First-principles data

crystal  symmetry  system  theory  remark  result
alpha-Al2O3  R-3c  Pb on Al's site, charge -1, atom: Al with 6 O at 1.90 to 1.92 Å, 3.0 Å from the defect  PBEsol ΔSCF on r2SCAN geometries  such values missed their lab check, which had only other elements  core-level Al 2p binding-energy shift (relative to the perfect crystal) -0.61 eV
amorphous Al2O3 on amorphous InGaZnO4  -  Al atom (bonded to 5 O at 1.81 to 2.02 Å; 4.7 Å into the amorphous Al2O3 from the interface) in a stack  HSE06 ΔSCF  atoms' shifts narrowly missed their lab check; one small model of the interface; the frozen core made Al's shifts 12% off in test molecules  core-level Al 2p binding-energy shift (relative to the mean line inside the amorphous Al2O3) 0.44 eV
pseudomorphic AlAs/GaAs(001)  -  Al atom (bonded to 4 As at 2.45 to 2.46 Å; 0.7 Å into the AlAs from the interface) in a stack  PBEsol ΔSCF on HSE06 geometries  atoms' shifts narrowly missed their lab check; one small model of the interface; the frozen core made Al's shifts 12% off in test molecules  core-level Al 2p binding-energy shift (relative to the mean line inside the AlAs) -0.09 eV; initial-state part of the Al 2p shift (relative to the mean line inside the AlAs) -0.06 eV; final-state (screening) part of the Al 2p shift (relative to the mean line inside the AlAs) -0.03 eV
a-HfO2 on a-Al2O3  -  Al atom (bonded to 5 O at 1.81 to 1.98 Å; 5.6 Å into the amorphous Al2O3 from the interface) in a stack  r2SCAN ΔSCF on HSE06 geometries  atoms' shifts narrowly missed their lab check; one small model of the interface; the frozen core made Al's shifts 12% off in test molecules  core-level Al 2p binding-energy shift (relative to the mean line inside the amorphous Al2O3) -0.12 eV
Al2O3 on cation-terminated In0.5Ga0.5As(001)  -  Al atom (bonded to 4 O at 1.79 to 1.84 Å; 2.2 Å from the defect's centre; 4.6 Å into the amorphous Al2O3 from the interface) at an O vacancy (charge +2; 4.5 Å into the amorphous Al2O3 from the interface) in a stack  HSE06 ΔSCF  atoms' shifts narrowly missed their lab check; one small model of the interface; the alloy is an ordered stand-in; the frozen core made Al's shifts 12% off in test molecules  core-level Al 2p binding-energy shift (relative to the mean line inside the amorphous Al2O3 without the defect) 1.50 eV
a-Al2O3 on a-SiO2  -  Al atom (bonded to 4 O at 1.74 to 1.82 Å; 2.5 Å from the defect's centre; 0.1 Å into the amorphous Al2O3 from the interface) at interstitial H (charge +1; 1.9 Å into the amorphous SiO2 from the interface) in a stack  r2SCAN ΔSCF on HSE06 geometries  atoms' shifts narrowly missed their lab check; one small model of the interface; the frozen core made Al's shifts 12% off in test molecules  core-level Al 2p binding-energy shift (relative to the same atom without the defect) 1.52 eV
Al2O3 film on the In-terminated InP(001) substrate  -  Al atom (bonded to 4 O at 1.75 to 1.84 Å; 1.1 Å into the amorphous Al2O3 from the interface) in a stack  PBEsol ΔSCF on HSE06 geometries  atoms' shifts narrowly missed their lab check; one small model of the interface; the frozen core made Al's shifts 12% off in test molecules  core-level Al 2p binding-energy shift (relative to the mean line inside the amorphous Al2O3) -0.21 eV; initial-state part of the Al 2p shift (relative to the mean line inside the amorphous Al2O3) -0.01 eV; final-state (screening) part of the Al 2p shift (relative to the mean line inside the amorphous Al2O3) -0.20 eV
TiN(001)/a-Al2O3/TiN(001) MIM structure  -  Al atom (bonded to 5 O at 1.80 to 2.06 Å and 1 N at 2.06 Å; 2.1 Å into the amorphous Al2O3 from the electrode's outer plane) in a stack  LAK ΔSCF on r2SCAN geometries  atoms' shifts narrowly missed their lab check; one small model of the interface; the stack has a lower, rebuilt form; the shift's zero is unsure by a few tenths of an eV; the frozen core made Al's shifts 12% off in test molecules  core-level Al 2p binding-energy shift (relative to the mean line 3 to 5.5 Å from the metal in the amorphous Al2O3) -0.98 eV
pseudomorphic Al0.25Ga0.75N/GaN(0001)  -  Al atom (bonded to 1 H at 1.76 Å and 4 N at 1.93 to 2.00 Å; bonded to the added H; 0.9 Å into the Al0.25Ga0.75N from the interface at the N face (000-1) of GaN) at interstitial H (charge -1; 0.3 Å into the Al0.25Ga0.75N from the interface at the N face (000-1) of GaN) in a stack  PBEsol ΔSCF on HSE06 geometries  atoms' shifts narrowly missed their lab check; one small model of the interface; the alloy is an ordered stand-in; the frozen core made Al's shifts 12% off in test molecules  core-level Al 2p binding-energy shift (relative to the same atom without the defect) -0.62 eV; initial-state part of the Al 2p shift (relative to the same atom without the defect) -0.53 eV; final-state (screening) part of the Al 2p shift (relative to the same atom without the defect) -0.09 eV
amorphous Al2O3 film with Mo(110) top and bottom electrodes and 6.2 × 10¹⁴ cm⁻² of extra oxygen  -  Al atom (bonded to 4 O at 1.80 to 1.96 Å and 2 Mo at 2.70 to 2.78 Å; 1.6 Å from the defect's centre; 2.4 Å into the amorphous Al2O3 from the electrode's outer plane) at an O vacancy (1.2 Å outside the electrode's outer plane) in a stack  LAK ΔSCF on r2SCAN geometries  atoms' shifts narrowly missed their lab check; one small model of the interface; the stack has a lower, rebuilt form; the frozen core made Al's shifts 12% off in test molecules  core-level Al 2p binding-energy shift (relative to the same atom without the defect) -0.82 eV
Al2O3 on As-terminated GaAs(001)  -  Al atom (bonded to 4 O at 1.74 to 1.79 Å; 4.3 Å into the amorphous Al2O3 from the interface) in a stack  PBEsol ΔSCF on HSE06 geometries  atoms' shifts narrowly missed their lab check; one small model of the interface; the frozen core made Al's shifts 12% off in test molecules  core-level Al 2p binding-energy shift (relative to the mean line inside the amorphous Al2O3) -0.59 eV; initial-state part of the Al 2p shift (relative to the mean line inside the amorphous Al2O3) -0.54 eV; final-state (screening) part of the Al 2p shift (relative to the mean line inside the amorphous Al2O3) -0.05 eV
Al2O3 on Si(001)  -  Al atom (bonded to 5 O at 1.76 to 1.97 Å; 1.9 Å from the defect's centre; 2.1 Å into the amorphous Al2O3 from the interface) at an O vacancy (charge 0; 0.2 Å into the amorphous Al2O3 from the interface) in a stack  PBEsol ΔSCF on HSE06 geometries  atoms' shifts narrowly missed their lab check; one small model of the interface; includes a wider rearrangement of the stack; the frozen core made Al's shifts 12% off in test molecules  core-level Al 2p binding-energy shift (relative to the same atom without the defect) -0.09 eV; initial-state part of the Al 2p shift (relative to the same atom without the defect) -0.01 eV; final-state (screening) part of the Al 2p shift (relative to the same atom without the defect) -0.08 eV
Al2O3/GaN(0001)  -  Al atom (bonded to 4 O at 1.69 to 1.84 Å; 2.3 Å from the defect's centre; 1.8 Å into the amorphous Al2O3 from the interface at the Ga face (0001) of GaN) at an O vacancy (charge +2; 0.8 Å into the amorphous Al2O3 from the interface at the Ga face (0001) of GaN) in a stack  r2SCAN ΔSCF on HSE06 geometries  atoms' shifts narrowly missed their lab check; one small model of the interface; the glass has partly ordered; includes a wider rearrangement of the stack; the frozen core made Al's shifts 12% off in test molecules  core-level Al 2p binding-energy shift (relative to the mean line inside the amorphous Al2O3 without the defect) 0.28 eV
amorphous Al2O3 on amorphous In3GaZn2O8  -  Al atom (bonded to 4 O at 1.77 to 2.04 Å and 1 N at 2.00 Å; bonded to the added N; 0.3 Å into the amorphous In3GaZn2O8 from the interface) at an O vacancy with added NH (charge 0; 1.1 Å into the amorphous In3GaZn2O8 from the interface) in a stack  PBEsol ΔSCF on HSE06 geometries  atoms' shifts narrowly missed their lab check; one small model of the interface; the frozen core made Al's shifts 12% off in test molecules  core-level Al 2p binding-energy shift (relative to the same atom without the defect) -0.18 eV; initial-state part of the Al 2p shift (relative to the same atom without the defect) -0.11 eV; final-state (screening) part of the Al 2p shift (relative to the same atom without the defect) -0.07 eV
aluminum nitride  -  nitrogen-site antimony (Sb_N), charge 0, atom: Al with 3 N at 1.87 Å and 1 Sb at 2.36 Å, 2.4 Å from the defect  HSE06 ΔSCF on r2SCAN geometries  such values missed their lab check, which had only other elements  core-level Al 2p binding-energy shift (relative to the perfect crystal) -0.57 eV
Si3N4 on the polar faces of Al0.25Ga0.75N  -  Al atom (bonded to 4 N at 1.89 to 1.91 Å; 5.8 Å into the Al0.25Ga0.75N from the interface at the metal face (0001) of Al0.25Ga0.75N) in a stack  HSE06 ΔSCF  atoms' shifts narrowly missed their lab check; one small model of the interface; the frozen core made Al's shifts 12% off in test molecules  core-level Al 2p binding-energy shift (relative to the mean line inside the Al0.25Ga0.75N) -0.01 eV